{"formula": "Pt7Sc3Si4", "sg": "#2", "case": "Zr_Sc (16-fold site), 1 in 6", "xc": "HSE06 hybrid DFT", "density of states N(E) averaged over approximately EF ± 0.4 eV [states/eV per atom]": 0.359}
{"formula": "ScHfTe4", "sg": "P2/m", "case": "Nb substituting for Hf, 1 in 4", "xc": "HSE06+D3(BJ)", "density of states N(E) averaged over approximately EF ± 0.4 eV [states/eV per atom]": 0.255}
{"formula": "Ag3Au12Cr", "sg": "#123", "case": "neutral V_Ag (site 2 of 2), 32-atom cell", "xc": "r2SCAN meta-GGA", "density of states N(E) averaged over approximately EF ± 0.4 eV [states/eV per atom]": 0.331, "spin polarization near the Fermi level [%]": 7.32, "total spin magnetic moment of the cell [Bohr magnetons]": 8.937, "maximum site-projected spin moment [Bohr magnetons]": 4.035}
{"formula": "Au6BiIn2Sb3", "sg": "#6", "xc": "GGA-PBEsol", "density of states N(E) averaged over approximately EF ± 0.4 eV [states/eV per atom]": 0.362, "enthalpy of mixing ΔH_mix from the Cmcm end members Au3InBi2 and Au3InSb2 [meV atom⁻¹]": -1.034}
{"formula": "SnTe4Y4", "sg": "#12", "case": "Cd_Y (next to 1 Sn and 5 Te), 12.5% Cd", "xc": "DFT-LDA", "density of states N(E) averaged over approximately EF ± 0.4 eV [states/eV per atom]": 0.261}
{"formula": "Pd5AuCu2", "sg": "I4/mmm", "case": "neutral N interstitial, 32-atom cell", "xc": "r2SCAN meta-GGA", "density of states N(E) averaged over approximately EF ± 0.4 eV [states/eV per atom]": 0.769}
{"formula": "ordered Zr2.5Ti2.5Ge3", "sg": "#38", "case": "Al_Ge (site 1 of 4), 1 in 12", "xc": "HISS", "density of states N(E) averaged over approximately EF ± 0.4 eV [states/eV per atom]": 0.373}
{"formula": "Pd12SbSc3", "sg": "#123", "xc": "vdW-DF3-opt2", "density of states N(E) averaged over approximately EF ± 0.4 eV [states/eV per atom]": 0.553}
{"formula": "V2CoNiSi2", "sg": "P-4m2", "xc": "GGA-PBEsol", "density of states N(E) averaged over approximately EF ± 0.4 eV [states/eV per atom]": 1.123}
{"formula": "Ca3Cu4Ga4", "sg": "#217", "xc": "r2SCAN meta-GGA", "density of states N(E) averaged over approximately EF ± 0.4 eV [states/eV per atom]": 0.420}
{"formula": "fcc plutonium dihydride", "case": "Zr_Pu, 1 in 8", "xc": "HSE06 hybrid DFT", "remark": "not the ground state", "density of states N(E) averaged over approximately EF ± 0.4 eV [states/eV per atom]": 0.179, "spin polarization near the Fermi level [%]": 37.61, "total spin magnetic moment of the cell [Bohr magnetons]": 36.74, "maximum site-projected spin moment [Bohr magnetons]": 4.479}
{"formula": "Ga3Sc5", "sg": "#12", "case": "In_Ga (site 2 of 2), 1 in 12", "xc": "GGA-PBEsol", "density of states N(E) averaged over approximately EF ± 0.4 eV [states/eV per atom]": 1.000}
{"formula": "ordered W3Se1.5S0.5", "sg": "#38", "xc": "optB88-vdW", "density of states N(E) averaged over approximately EF ± 0.4 eV [states/eV per atom]": 0.802}
{"formula": "Au4Pd2Sr", "sg": "#139", "case": "neutral V_Pd, 28-atom cell", "xc": "r2SCAN+SOC", "density of states N(E) averaged over approximately EF ± 0.4 eV [states/eV per atom]": 0.320}
{"formula": "Fe3Ge", "sg": "#221", "case": "Cd_Ge, 1 in 8", "xc": "GGA-PBEsol", "density of states N(E) averaged over approximately EF ± 0.4 eV [states/eV per atom]": 0.806, "spin polarization near the Fermi level [%]": -49.65, "total spin magnetic moment of the cell [Bohr magnetons]": 51.94, "maximum site-projected spin moment [Bohr magnetons]": 2.244}
{"formula": "AuSr4Zn3", "sg": "#25", "case": "Pt_Au, 1 in 4", "xc": "HSE03", "density of states N(E) averaged over approximately EF ± 0.4 eV [states/eV per atom]": 0.680}
{"formula": "LaGa6", "sg": "P4/nbm", "case": "In substituting for Ga (5-fold site), 1 in 24", "xc": "r2SCAN meta-GGA", "density of states N(E) averaged over approximately EF ± 0.4 eV [states/eV per atom]": 0.232}
{"formula": "Pt3Si2Sr", "sg": "#191", "xc": "DFT-LDA", "density of states N(E) averaged over approximately EF ± 0.4 eV [states/eV per atom]": 0.454}
{"formula": "CaFeIrP2", "sg": "#119", "case": "S_P, 1 in 10", "xc": "r2SCAN meta-GGA", "density of states N(E) averaged over approximately EF ± 0.4 eV [states/eV per atom]": 0.398}
{"formula": "AgAuCo2Sn4", "sg": "#10", "xc": "r2SCAN meta-GGA", "density of states N(E) averaged over approximately EF ± 0.4 eV [states/eV per atom]": 0.588}
{"formula": "AsSc2Te", "sg": "#166", "xc": "rev-vdW-DF2", "density of states N(E) averaged over approximately EF ± 0.4 eV [states/eV per atom]": 0.478}
{"formula": "Al2Cu9Sc", "sg": "#12", "case": "neutral V_Cu (7-fold site), 36-atom cell", "xc": "GGA-PBEsol", "remark": "doubtful: a label or description may not fit the structure that was computed", "density of states N(E) averaged over approximately EF ± 0.4 eV [states/eV per atom]": 0.443}
{"formula": "Hf5Ru6Zr", "sg": "#65", "xc": "optB88-vdW", "density of states N(E) averaged over approximately EF ± 0.4 eV [states/eV per atom]": 0.307}
{"formula": "Ta3Al", "sg": "Pm-3n", "case": "Zr substituting for Ta, 1 in 24", "xc": "HSE06 hybrid DFT", "density of states N(E) averaged over approximately EF ± 0.4 eV [states/eV per atom]": 0.943}